Compound & Symmetry & Theory & Result \\
\hline
Ti$_2$NiRu & P4/mmm, #123 & r²SCAN & shortest Ti–Ni distance 2.63 Å; shortest Ti–Ru distance 2.63 Å \\
NaSr$_2$AcTe$_4$ & P2/m, #10 & r²SCAN+rVV10 & electron effective mass m$_e$* along the b direction 0.28 m_0; electron effective mass along [101] 0.30 m_0; electron effective mass along [10−1] 3.5 m_0 \\
Rb$_2$Zn$_3$(P$_2$O$_7$)$_2$ & P2$_1$, #4 & r²SCAN & O 2p electron count per atom (filled states) 5.1; occupied O 2p band center relative to the valence band maximum -2.81 eV \\
CaPtIrO$_6$ & P-31c, #163 & r²SCAN & shear elastic modulus 47.7 GPa; elastic modulus (E) 125 GPa; Poisson coefficient 0.31; crystallographic density D$_x$ 7.48 g cm⁻³; bulk modulus 97.2 GPa; universal anisotropy 0.70 \\